A (110) slab of Fe1 Ga1 Hf1 Ru1 (F-43m, no. 216) (film thickness 4.3 Å) was studied in PBEsol, where its density of states within about 0.2 eV of the Fermi level equals 1.082 states/eV per atom, its spin polarisation near the Fermi level equals -53.05 % and its largest spin moment on one atom equals 1.791 μB.
Within PBEsol, the (010) surface of AgSn2Se3 (Immm) (5.7 Å film) is found to have a surface energy of 0.23 J/m2.
Within TASK, a (010) slab of Al1 Ga2 P2 Sb1 (Cm, no. 8) (film thickness 6.0 Å) is found to have an ionization potential of 5.41 eV.
Within r2SCAN+rVV10, the (11-20) surface of CsScS2 (P63/mmc) (9.6 Å film) is found to have an ionization potential of 4.19 eV.
A (010) slab of Cd3 O2 S1 (Cc, no. 9) (film thickness 5.7 Å) was studied in AM05, where its electron affinity equals 4.35 eV.
Within HSE06, a (010) slab of P1 Ru1 Se1 (P2_1/c, no. 14) (film thickness 11.8 Å) is found to have an electron affinity of 4.57 eV.
Mg2Cr2O7 (C2/m) was studied in PBEsol (remark: doubtful), where its hole mass (harmonic mean over directions) equals 4.117 m_e.
Within HISS, Ba2Cu2HfS5 (C2/m) is found to have a calculated band gap of 1.40 eV.